crystal  symmetry  functional  average volume per atom [Å³ per atom]
trigonal BaFeO2  P3_121  r2SCAN+U  17.0